Within hybrid DFT (HSE06), C<sub>12</sub>H<sub>28</sub>O<sub>4</sub>P<sub>2</sub>PtS<sub>4</sub> (P-1) is found to have a calculated E<sub>gap</sub> of 3.74 eV.